First-principles data

When a random alloy of Nb1.25Fe0.75O5 (C2/c) is calculated with DFT (r2SCAN), the mean absolute spin magnetic moment within Fe atomic spheres is 2.00 μB and the mean absolute spin magnetic moment within O atomic spheres is 0.07 μB.
We ran r2SCAN+U on a randomly mixed alloy of NiₓZn₁₋ₓWO₄ (x = 0.125) (P2/c, no. 13) and found that its mean absolute spin magnetic moment within Ni atomic spheres is 1.71 μB.
When a randomly mixed alloy of HfₓCr₁₋ₓO₂ (x = 0.938) (P2₁/c, no. 14) is calculated with DFT (r2SCAN), the mean absolute spin magnetic moment within Cr atomic spheres is 1.76 μB.
We ran DFT (r2SCAN) on a random alloy of Gd0.25Y1.75WO6 (P212121) and found that its mean absolute spin magnetic moment within Gd atomic spheres is 6.85 μB.
When a randomly mixed alloy of V₁.₅Cr₁.₅S₄ (C2/m, no. 12) is calculated with DFT (r2SCAN), the mean absolute spin magnetic moment within Cr atomic spheres is 2.62 μB and the mean absolute spin magnetic moment within V atomic spheres is 1.89 μB.
We ran r2SCAN+rVV10 on a random alloy of B0.967Pd0.033N (P63/mmc) (remark: The cell didn't keep the structure that is given, since its atoms moved up to 1.3 Å from their sites, the atoms of one kind of site moved 0.32 Å together and it was strained by 11%, so its values are those of a distorted form) and found that its mean absolute spin magnetic moment within Pd atomic spheres is 0.29 μB.
We ran DFT (r2SCAN) on a randomly mixed alloy of V₁₋ₓCrₓ (x = 0.25) (Im-3m, no. 229) and found that its mean absolute spin magnetic moment within V atomic spheres is 0.42 μB and its mean absolute spin magnetic moment within Cr atomic spheres is 1.39 μB.
We ran DFT (r2SCAN) on a randomly mixed alloy of (MgₓMn₁₋ₓ)₂Si (x = 0.738) (Fm-3m, no. 225) and found that its mean absolute spin magnetic moment within Mn atomic spheres is 4.06 μB.
We ran r2SCAN+U on a randomly mixed alloy of Sr₆YMn₀.₂₅Sc₀.₇₅(BO₃)₆ (P-1, no. 2) and found that its mean absolute spin magnetic moment within Mn atomic spheres is 3.41 μB.
When a randomly mixed alloy of Ca(NiₓCo₁₋ₓ)₂Ge₂ (x = 0.75) (I4/mmm, no. 139) is calculated with DFT (r2SCAN), the mean absolute spin magnetic moment within Co atomic spheres is 1.11 μB and the mean absolute spin magnetic moment within Ni atomic spheres is 0.15 μB.
When a randomly mixed alloy of SrMoₓFe₁₋ₓO₃ (x = 0.75) (P4/mmm, no. 123) is calculated with r2SCAN+U, the mean absolute spin magnetic moment within Fe atomic spheres is 3.90 μB and the mean absolute spin magnetic moment within Mo atomic spheres is 0.82 μB.
When a randomly mixed alloy of Ba(RuₓCr₁₋ₓ)₂As₂ (x = 0.25) (I4/mmm, no. 139) is calculated with DFT (r2SCAN), the mean absolute spin magnetic moment within Cr atomic spheres is 3.13 μB and the mean absolute spin magnetic moment within Ru atomic spheres is 0.31 μB.
We ran DFT (r2SCAN) on a randomly mixed alloy of HfₓV₁₋ₓO₂ (x = 0.625) (P2₁/c, no. 14) and found that its mean absolute spin magnetic moment within V atomic spheres is 0.79 μB.
When a randomly mixed alloy of PdₓIr₁₋ₓF₄ (x = 0.5) (Fdd2, no. 43) is calculated with DFT (r2SCAN), the mean absolute spin magnetic moment within Ir atomic spheres is 0.51 μB and the mean absolute spin magnetic moment within Pd atomic spheres is 0.11 μB.
We ran DFT (r2SCAN) on a randomly mixed alloy of YSi₁₋ₓCoₓ (x = 0.25) (Cmcm, no. 63) and found that its mean absolute spin magnetic moment within Co atomic spheres is 1.43 μB.
We ran DFT (r2SCAN) on a randomly mixed alloy of (GdₓLa₁₋ₓ)₂CuO₄ (x = 0.375) (I4/mmm, no. 139) and found that its mean absolute spin magnetic moment within Gd atomic spheres is 6.85 μB and its mean absolute spin magnetic moment within Cu atomic spheres is 0.48 μB.
When a randomly mixed alloy of Ca(VₓSc₁₋ₓ)₂O₄ (x = 0.875) (P2₁/c, no. 14) is calculated with r2SCAN+U, the mean absolute spin magnetic moment within V atomic spheres is 1.50 μB.
When a random alloy of Ta0.5Cr0.5Si2 (P6222) is calculated with DFT (r2SCAN), the mean absolute spin magnetic moment within Cr atomic spheres is 0.44 μB.
When a randomly mixed alloy of NiₓZn₁₋ₓTiO₃ (x = 0.125) (R-3, no. 148) is calculated with r2SCAN+U, the mean absolute spin magnetic moment within Ni atomic spheres is 1.70 μB.
When a randomly mixed alloy of CuGaₓFe₁₋ₓS₂ (x = 0.5) (I-42d, no. 122) is calculated with DFT (r2SCAN), the mean absolute spin magnetic moment within Fe atomic spheres is 3.41 μB.
When a random alloy of Cu2Zn0.5Mn0.5SiS4 (Pmn21) is calculated with DFT (r2SCAN), the mean absolute spin magnetic moment within Mn atomic spheres is 4.16 μB.
We ran DFT (r2SCAN) on a random alloy of Mn0.5Fe0.5CoP (Pnma) and found that its mean absolute spin magnetic moment within Mn atomic spheres is 3.13 μB, its mean absolute spin magnetic moment within Fe atomic spheres is 2.30 μB, its mean absolute spin magnetic moment within Co atomic spheres is 0.11 μB and its mean absolute spin magnetic moment within P atomic spheres is 0.05 μB.
We ran DFT (r2SCAN) on a randomly mixed alloy of RuₓGe₁₋ₓO₂ (x = 0.75) (P4₂/mnm, no. 136) and found that its mean absolute spin magnetic moment within Ru atomic spheres is 0.91 μB.
We ran DFT (r2SCAN) on a randomly mixed alloy of TaIr₀.₇₅Co₂.₂₅ (Pm-3m, no. 221) and found that its mean absolute spin magnetic moment within Ta atomic spheres is 0.25 μB, its mean absolute spin magnetic moment within Co atomic spheres is 1.05 μB and its mean absolute spin magnetic moment within Ir atomic spheres is 0.06 μB.